DFT results

Calculations on SiBr4 adsorbed on hydroxylated monoclinic HfO2(-111), with 2.3 terminal OH and 2.3 bridging OH per nm² (coverage 0.76 per nm², reacted: split into SiBr3 (on Hf and O) and Br (on Hf), 1 Br-Si bond opened) with rev-vdW-DF2//r²SCAN+rVV10 (remark: not checked against measurements; other products may be lower) yield a reactive adsorption energy from the gas (negative if exothermic) of -2.29 eV.